DFT results

Within a mean-field microkinetic model on optB88-vdW//rev-vdW-DF2 (worse than guessing on published processes), thermal ALD of Mo on Mo(110) from MoOCl4, then Zn(C2H5)2 (doses: 10 Pa for 2 s then 100 Pa for 10 s, with 5 s purges) (remark: this model missed its lab check; saturation is unsure, as dense layers rebuild the surface; no growth of Mo, with solid MoO2 favoured; that may be false, as this functional puts deposition too far uphill) is found to have a net growth per cycle (GPC) of Mo at 200 °C of 0.00 atoms/nm², a net growth per cycle (GPC) of Mo at 300 °C of 0.00 atoms/nm² and a net growth per cycle (GPC) of Mo at 400 °C of 0.00 atoms/nm².